Calculations on the gas-phase reaction CH3CHO → CH3CO + H with ωB97M-V//PBE0-D3(BJ) (remark: not checked against measurements) yield a ΔH<sub>r</sub>(T = 298 K) of 371.5 kJ mol⁻¹.
Calculations on the gas-phase reaction CH3Br → CH3 + Br with ωB97M(2)//PBE0-D3(BJ) yield a ΔH<sub>r</sub>(T = 298 K) of 293.0 kJ mol⁻¹.
With PBE0-D3(BJ), we obtain for the gas-phase reaction SnCl3(OEt) → SnHCl3 + MeCHO (remark: not checked against measurements) a 298 K reaction enthalpy of 85.4 kJ mol⁻¹ and an entropy change of the reaction at 298 K and 1 bar of 164 J/(mol K).
With PBE0-D3(BJ), we obtain for the gas-phase reaction PH2Et → PH3 + C2H4 (remark: not checked against measurements) a 298 K reaction enthalpy of 116.1 kJ mol⁻¹ and an entropy change of the reaction at 298 K and 1 bar of 140 J/(mol K).
Calculations on the abstraction NiCl<sub>2</sub>(g) + H(g) → NiCl(g) + HCl(g) with PBE0-D3(BJ)//ωB97X-D3(BJ) (remark: the same calculation in ωB97M-V missed its lab check on transition metals' reaction enthalpies) yield a ΔH<sub>r</sub>(T = 298 K) of -62.8 kJ mol⁻¹.
Calculations on the gas-phase conversion of Si(CH<sub>3</sub>)<sub>4</sub> to SiCl(CH<sub>3</sub>)<sub>3</sub> via protonolysis by HCl with release of CH<sub>4</sub> with CCSD(T)//ωB97X-D3(BJ) yield a ΔH<sub>r</sub>(T = 298 K) of -111.7 kJ mol⁻¹.
Calculations on the gas-phase oxidative addition NbCp(CO)3 + SiH4 → NbH(SiH3)Cp(CO)3 with r²SCAN-D4//ωB97X-D3(BJ) (remark: the same calculation in ωB97M-V missed its lab check on transition metals' reaction enthalpies) yield a ΔH<sub>r</sub>(T = 298 K) of -95.9 kJ mol⁻¹.
Calculations on the gas-phase reaction TiCpCl3 → TiCpCl2 + Cl with r²SCAN+rVV10//PBE0-D3(BJ) (remark: not checked against measurements) yield a ΔH<sub>r</sub>(T = 298 K) of 378.2 kJ mol⁻¹.
Calculations on the gas-phase reaction WO(NMe2)4 → W(O)H(NMe2)3 + MeN=CH2 with ωB97M-V//PBE0-D3(BJ) (remark: not checked against measurements) yield a 298 K reaction enthalpy of 108.0 kJ mol⁻¹, a G(products) − G(reactants) at 298 K and 1 bar of 54 kJ mol⁻¹, a G(products) − G(reactants) at 500 K and 1 bar of 17 kJ mol⁻¹ and a G(products) − G(reactants) at 700 K and 1 bar of -19 kJ mol⁻¹.
Calculations on the gas-phase reaction Si(nPr)(OMe)3 → SiH(OMe)3 + propene with PBE0-D3(BJ) (remark: not checked against measurements) yield a 298 K reaction enthalpy of 136.8 kJ mol⁻¹ and an entropy change of the reaction at 298 K and 1 bar of 177 J/(mol K).
Calculations on the gas-phase reaction TiCp(NMe2)3 + H2O → Ti(NMe2)3(OH) + CpH with CCSD(T)//PBE0-D3(BJ) (remark: not checked against measurements) yield a 298 K reaction enthalpy of 15.2 kJ mol⁻¹.
With RPBE//PBE0-D3(BJ), we obtain for the gas-phase reaction AlH2(iPr-amd) → AlH2(CH3CH(CH3)NC(CH3)NCHCH3) + CH3 (iPr-amd: N,N'-diisopropylacetamidinate) (remark: not checked against measurements; a structure keeps a stray imaginary mode) a ΔH<sub>r</sub>(T = 298 K) of 262.1 kJ mol⁻¹.
Calculations on the gas-phase reaction WHBr3 → WBr2 + HBr with ωB97M(2)//PBE0-D3(BJ) (remark: not checked against measurements; a ground state's spin is unsure) yield a 298 K reaction enthalpy of 284.0 kJ mol⁻¹.
With r²SCAN-D4//PBE0-D3(BJ), we obtain for the gas-phase reaction Zr(vinyl)(NMe2)3 → ZrH(NMe2)3 + C2H2 (remark: not checked against measurements) a 298 K reaction enthalpy of 190.8 kJ mol⁻¹.
With ωB97M-V//PBE0-D3(BJ), we obtain for the gas-phase reaction Al(CH3)ClI → Al(CH3)I + Cl (remark: not checked against measurements) a ΔH<sub>r</sub>(T = 298 K) of 496.9 kJ mol⁻¹.
Calculations on the gas-phase reaction Sb(iBu)3 → SbH(iBu)2 + Me2C=CH2 with ωB97M(2)//PBE0-D3(BJ) (remark: not checked against measurements) yield a 298 K reaction enthalpy of 94.5 kJ mol⁻¹.
With ωB97M-V//ωB97X-D3(BJ), we obtain for the gas-phase abstraction Ni(tmeda)Cl2 + H → Ni(tmeda)Cl + HCl (tmeda: tetramethylethylenediamine) (remark: this method missed its lab check on transition metals' reaction enthalpies) a ΔH<sub>r</sub>(T = 298 K) of -79.9 kJ mol⁻¹, a reaction free energy ΔG at 100 °C and 1 bar of -98.4 kJ mol⁻¹, a reaction free energy ΔG at 200 °C and 1 bar of -102.8 kJ mol⁻¹, a reaction free energy ΔG at 300 °C and 1 bar of -106.8 kJ mol⁻¹ and a reaction free energy ΔG at 400 °C and 1 bar of -110.5 kJ mol⁻¹.
Calculations on the gas-phase reaction Hf(vinyl)4 → HfH(vinyl)3 + C2H2 with ωB97M(2)//PBE0-D3(BJ) (remark: not checked against measurements) yield a 298 K reaction enthalpy of 176.2 kJ mol⁻¹.
Calculations on the gas-phase reaction SiBr2(CH3)2 → SiBr(CH2)(CH3) + HBr with RPBE//PBE0-D3(BJ) (remark: not checked against measurements) yield a ΔH<sub>r</sub>(T = 298 K) of 283.9 kJ mol⁻¹.
Calculations on the gas-phase silylation TiBr4 + Si2Cl6 → Ti(SiCl3)Br3 + SiBrCl3 with PW6B95-D3(BJ)//ωB97X-D3(BJ) (remark: not checked against measurements) yield a ΔH<sub>r</sub>(T = 298 K) of 69.5 kJ mol⁻¹.
With CCSD(T)//PBE0-D3(BJ), we obtain for the gas-phase reaction In(tBu)3 → InH(tBu)2 + Me2C=CH2 (remark: not checked against measurements) a 298 K reaction enthalpy of 75.6 kJ mol⁻¹.
Calculations on the gas-phase protolysis Pt(acac)2 + HCl → Pt(acac)Cl + Hacac (Hacac: acetylacetone (enol), acac: acetylacetonate) with PW6B95-D3(BJ)//ωB97X-D3(BJ) (remark: the same calculation in ωB97M-V missed its lab check on transition metals' reaction enthalpies) yield a ΔH<sub>r</sub>(T = 298 K) of 108.4 kJ mol⁻¹.
With PW6B95-D3(BJ)//ωB97X-D3(BJ), we obtain for the vapor-phase ligand metathesis of NbCl<sub>5</sub> with SiH<sub>2</sub>Cl<sub>2</sub> giving NbHCl<sub>4</sub> and SiHCl<sub>3</sub> (remark: not checked against measurements) a ΔH<sub>r</sub>(T = 298 K) of 11.7 kJ mol⁻¹.
Calculations on the gas-phase reaction Al(N(CH3)2)(CH3)2 → Al(CH3)2 + N(CH3)2 with r²SCAN+rVV10//PBE0-D3(BJ) (remark: not checked against measurements) yield a ΔH<sub>r</sub>(T = 298 K) of 370.7 kJ mol⁻¹.
With ωB97M-V//PBE0-D3(BJ), we obtain for the gas-phase reaction SiF4 → SiF3 + F a ΔH<sub>r</sub>(T = 298 K) of 681.2 kJ mol⁻¹.
With ωB97M-V//PBE0-D3(BJ), we obtain for the gas-phase reaction Ga(NHMe)3 → GaH(NHMe)2 + HN=CH2 (remark: not checked against measurements) a 298 K reaction enthalpy of 120.6 kJ mol⁻¹, a G(products) − G(reactants) at 298 K and 1 bar of 74 kJ mol⁻¹, a G(products) − G(reactants) at 500 K and 1 bar of 40 kJ mol⁻¹ and a G(products) − G(reactants) at 700 K and 1 bar of 6 kJ mol⁻¹.
Calculations on the gas-phase ligand exchange Ru(EtCp)2 + Al(CH3)3 → Ru(EtCp)(CH3) + Al(EtCp)(CH3)2 with PBE0-D3(BJ)//ωB97X-D3(BJ) (remark: not checked against measurements) yield a ΔH<sub>r</sub>(T = 298 K) of 296.4 kJ mol⁻¹.
With r²SCAN-D4//PBE0-D3(BJ), we obtain for the gas-phase reaction Al(C2H5)2F → Al(C2H5)(CH2)F + CH3 (remark: not checked against measurements) a ΔH<sub>r</sub>(T = 298 K) of 311.1 kJ mol⁻¹.
With rev-vdW-DF2//PBE0-D3(BJ), we obtain for the gas-phase reaction MoHCp(CO)3 → MoH(CO)3 + Cp (remark: not checked against measurements) a ΔH<sub>r</sub>(T = 298 K) of 471.1 kJ mol⁻¹.
Calculations on the gas-phase reaction Ti(NMe2)3(OEt) → Ti(NMe2)3(OH) + C2H4 with r²SCAN-D4//PBE0-D3(BJ) (remark: not checked against measurements) yield a 298 K reaction enthalpy of 72.6 kJ mol⁻¹.
With CCSD(T)//PBE0-D3(BJ), we obtain for the gas-phase reaction Bi(OiPr)3 + NH3 → Bi(NH2)(OiPr)2 + iPrOH (remark: not checked against measurements) a 298 K reaction enthalpy of 40.3 kJ mol⁻¹.
Calculations on the gas-phase abstraction SiH2Cl2 + OH → SiHCl2 + H2O with PBE0-D3(BJ)//ωB97X-D3(BJ) yield a ΔH<sub>r</sub>(T = 298 K) of -114.5 kJ mol⁻¹.